Formula  Symmetry  Method  Result
NiFeO2(OH)  R3m  r2SCAN+U+rVV10  density 4.85 g/cm³; energy above competing phases 43 meV/atom
CeSnI6  P-31c  r2SCAN+rVV10  density 5.03 g/cm³; energy above competing phases 86 meV/atom; cohesive energy 3.04 eV/atom
Cs2PbCdF6  Fm-3m  r2SCAN+rVV10  density 5.87 g/cm³; energy above competing phases 4 meV/atom; cohesive energy 3.86 eV/atom
Zr3GeO8  I-42m  PBE  density 5.84 g/cm³; cohesive energy 6.91 eV/atom